Calculated properties

Compound; Symmetry; Case; Theory; Remark; Result; expt.
scandium rhodium germanide Sc4Rh7Ge6; Im-3m, cubic; -; r2SCAN; -; "Drude plasma energy 2.9 eV; rms electron speed at EF 0.32 ×10⁶ m/s; spin-summed Fermi-level DOS 0.48 per eV per atom; EPC constant λ 0.31; transport e-ph coupling strength (λtr) 0.33; phonon energy at which the cumulative transport electron-phonon coupling reaches half its total 19 meV"; -
CuIn2AsTe2; I-4m2; -; r²SCAN with spin–orbit coupling; The undoped crystal's own electrons and holes change the coefficient by 10 μV/K or more up to 10¹⁹ per cm³ at 300 K, up to 10¹⁹ at 600 K and up to 10²⁰ at 900 K, and the second set's often at heavier doping and lower temperature too. Those values, of which some even have their sign reversed, hang on the gap, and on giving electrons and holes the same relaxation time. r2SCAN usually makes a gap too narrow. HSE06 gives these bands a gap of 0.44 eV; "intrinsic carrier concentration ni at T = 300 K 3.1e+17 cm⁻³; intrinsic carrier concentration ni at T = 600 K 1.9e+18 cm⁻³; intrinsic carrier concentration ni at T = 900 K 6.1e+18 cm⁻³"; -
In2Sn2O7; Fd-3m; -; r²SCAN with spin–orbit coupling; The undoped crystal's own electrons and holes change the coefficient by 10 μV/K or more up to 10¹⁸ per cm³ at 900 K, and the second set's often at heavier doping and lower temperature too. Those values hang on the gap, and on giving electrons and holes the same relaxation time. r2SCAN usually makes a gap too narrow. HSE06 gives these bands a gap of 1.96 eV; "intrinsic carrier concentration ni at T = 600 K 1.5e+15 cm⁻³; intrinsic carrier concentration ni at T = 900 K 1e+17 cm⁻³"; -
Cu2ZnSnSe3S; Cm, monoclinic; -; r²SCAN with spin–orbit coupling; The undoped crystal's own electrons and holes change the coefficient by 10 μV/K or more up to 10¹⁹ per cm³ at 300 K, up to 10²⁰ at 600 K and up to 10²⁰ at 900 K, and the second set's often at heavier doping and lower temperature too. Those values, of which some even have their sign reversed, hang on the gap, and on giving electrons and holes the same relaxation time. r2SCAN usually makes a gap too narrow. HSE06 gives these bands a gap of 0.68 eV; "Seebeck coefficient S (undoped, DOS scattering, 300 K) -62 μV K⁻¹; Seebeck coefficient S (undoped, DOS scattering, 600 K) -35 μV K⁻¹; Seebeck coefficient S (undoped, DOS scattering, 900 K) -23 μV K⁻¹"; -
Tl2CuAsO4; P21; -; r2SCAN; -; "elastic tensor component C44 13.6 GPa; elastic tensor component C55 9.4 GPa; elastic tensor component C66 13.9 GPa; elastic tensor component C15 5.7 GPa; elastic tensor component C25 -0.4 GPa; elastic tensor component C35 4.8 GPa"; -
strontium calcium telluride SrCaTe2; R-3m, rhombohedral; -; r²SCAN+rVV10; -; "pressure shift rate of the highest-frequency vibrational mode 6.0 cm-1/GPa; Gruneisen parameter of the highest phonon mode 1.19; minimum of −∂ln ωi/∂ln V over modes with ωi ≥ 50 cm-1 1.19; bulk modulus B 39 GPa"; -
SrHfSiO5; C2/c; -; r2SCAN; -; wavenumber of the highest-lying longitudinal polar phonon 981 cm^-1; -
FeB-type YNi; Pnma; -; r2SCAN; -; electron-phonon resistivity at 300 K 35.0 uOhm cm; -
Cu2Ga2Te3Se; C2, monoclinic; at 300 K; r²SCAN+rVV10; -; "frequency below which phonons contribute 50% of κL in 100 nm grains 48 cm^-1; frequency below which phonons contribute 90% of κL in 100 nm grains 97 cm^-1"; -
InCrSbO6; P42nm; at 600 K; r²SCAN+U; -; "cutoff frequency for 50% of the phonon heat transport 79 cm^-1; cutoff frequency for 90% of the phonon heat transport 194 cm^-1"; -
SrB4S7; Pmn2_1, orthorhombic; -; r2SCAN; -; "averaged Sr self-IFC 45 N/m; averaged B self-IFC 243 N/m; averaged S self-IFC 220 N/m"; -
1T-HfS2; P-3m1, trigonal; -; r2SCAN; -; "mean optical dielectric constant 7.50; isotropic average of the static dielectric tensor 24.2; average polar phonon energy 36 meV; average phonon energy ⟨ħω⟩ 27 meV"; electronic permittivity 6.2 (CdI2 type, in the basal plane, 298 K, infrared reflectance), static permittivity 23.1 (in the basal plane, infrared reflectivity)
CsHS2O7; P-1; holes; r²SCAN with spin–orbit coupling; The holes are so heavy that they may hop rather than move in bands, which the calculation assumes; "thermopower at 900 K for a doping level of 1e+18 cm⁻³ 796 μV K⁻¹; thermopower at 900 K for a doping level of 1e+19 cm⁻³ 598 μV K⁻¹; thermopower at 900 K for a doping level of 1e+20 cm⁻³ 399 μV K⁻¹; thermopower at 900 K for a doping level of 1e+21 cm⁻³ 195 μV K⁻¹"; -
titanium phosphide TiP2; Pnma, orthorhombic; mobile electrons; r²SCAN with spin–orbit coupling; The undoped crystal's own electrons and holes change the coefficient by 10 μV/K or more up to 10²¹ per cm³ at 300 K, up to 10²¹ at 600 K and up to 10²¹ at 900 K, and the second set's often at heavier doping and lower temperature too. Those values hang on the overlap, and on giving electrons and holes the same relaxation time. r2SCAN can close a real gap. HSE06 gives these bands no gap; "maximum power factor divided by relaxation time at 300 K 7.6 ×10¹⁰ W/(m K² s); maximum power factor divided by relaxation time at 600 K 13 ×10¹⁰ W/(m K² s); maximum power factor divided by relaxation time at 900 K 17 ×10¹⁰ W/(m K² s)"; -
Ag2MgGeS4; I-4, tetragonal; -; r2SCAN; -; "clamped-ion dielectric permittivity ε(∞) 5.72; ionic dielectric constant ε_ion 2.45; refractive index 2.39; birefringence δ 0.057; normal-incidence reflectivity from ε∞ 0.168; electronic polarizability volume 26.1 Å³ per formula unit"; -
La-Cu-Bi compound La3Cu3Bi4; I-43d, cubic; -; r²SCAN and r²SCAN+rVV10; -; "clamped-ion dielectric permittivity ε(∞) 25.3; ionic dielectric constant ε_ion 5.18; refractive index 5.03; birefringence δ 0.000; normal-incidence reflectivity from ε∞ 0.446; electronic polarizability volume 53.5 Å³ per formula unit"; -
marcasite-type CoSb2; -; -; HSE06 with spin–orbit coupling; -; "thermopower S (undoped, a direction, 300 K) 7 μV K⁻¹; thermopower S (undoped, a direction, 600 K) 14 μV K⁻¹; thermopower S (undoped, a direction, 900 K) 19 μV K⁻¹; thermopower S (undoped, b direction, 300 K) 1 μV K⁻¹; thermopower S (undoped, b direction, 600 K) -1 μV K⁻¹; thermopower S (undoped, b direction, 900 K) -7 μV K⁻¹"; -
Sr6MnIn(BO3)6; P-1; at 600 K; r²SCAN+U; -; "κph 1.5 W/mK; lattice contribution to thermal conductivity in the isotopically pure limit 1.5 W/mK; phonon thermal conductivity κph in grains of size 100 nm 1.3 W/mK; lattice thermal diffusivity αL 0.49 mm²/s; heat capacity at constant volume (Cv) 2.97 MJ/(m³ K); heat-capacity-weighted relative anharmonic linewidth (% of phonon frequency) 5.2"; -
ZnWO4; P2/c; at 600 K; r2SCAN; -; "median vg of heat-carrying phonons along the κ_max direction 2.2 km/s; median phonon lifetime (heat-carrying modes, κ_max direction) 1.8 ps"; -
CdBeO2; Pna21; -; r2SCAN; without LO-TO splitting; maximum zone-center phonon frequency (no LO-TO splitting) 797 cm^-1; -
strontium nickel oxide Sr9Ni7O21; P1, triclinic; -; r²SCAN+U; -; spontaneous polarization 5.3 μC/cm²; -
lithium strontium antimonide Li4Sr3Sb4; Immm, orthorhombic; -; r²SCAN with spin–orbit coupling; The undoped crystal's own electrons and holes change the coefficient by 10 μV/K or more up to 10²⁰ per cm³ at 300 K, up to 10²¹ at 600 K and up to 10²¹ at 900 K, and the second set's often at heavier doping and lower temperature too. Those values, of which some even have their sign reversed, hang on the overlap, and on giving electrons and holes the same relaxation time. r2SCAN can close a real gap. HSE06 gives these bands no gap; "σcc/τ at zero doping and T = 300 K 5.4 ×10¹⁸ per Ω m s; σcc/τ at zero doping and T = 600 K 5.4 ×10¹⁸ per Ω m s; σcc/τ at zero doping and T = 900 K 5.8 ×10¹⁸ per Ω m s"; -
gallium tin selenide Ga2SnSe4; Cccm, orthorhombic; p-type conduction; HSE06 with spin–orbit coupling; -; "thermopower at 600 K for a doping level of 1e+18 cm⁻³ 556 μV K⁻¹; thermopower at 600 K for a doping level of 1e+19 cm⁻³ 360 μV K⁻¹; thermopower at 600 K for a doping level of 1e+20 cm⁻³ 185 μV K⁻¹; thermopower at 600 K for a doping level of 1e+21 cm⁻³ 59 μV K⁻¹"; -
EuClF; P4/nmm, tetragonal; at 600 K; r2SCAN; -; "lattice thermal conductivity along the a axis within a single 100 nm grain 1.5 W/mK; b-axis lattice thermal conductivity of a single 100 nm grain 1.5 W/mK; c-axis κph within one 100 nm crystallite 0.83 W/mK"; -